Simulation summary

With HSE06 hybrid DFT, we obtain for an O vacancy near the interface of SiO2 on the polar faces of 4H-SiC (3.4 Å into the amorphous SiO2 from interface 1, the Si face, (0001), of 4H-SiC against SiO2, at a site bonded to 2 Si) (remark: one site in one model; a metastable level; this method missed its lab check) a Fermi level above the 4H-SiC VBM at which charge states +2 and +1 have equal formation energy of 1.18 eV, a +2/+1 defect level measured down from the conduction-band bottom of 4H-SiC of 1.95 eV, a +2/+1 trap level above the valence band edge of amorphous SiO2 of 3.49 eV, a conduction band minimum of amorphous SiO2 minus the (+2/+1) charge transition level of 3.98 eV, a Fermi level above the 4H-SiC VBM at which charge states +1 and 0 have equal formation energy of 0.62 eV and a +1/0 defect level measured down from the conduction-band bottom of 4H-SiC of 2.51 eV.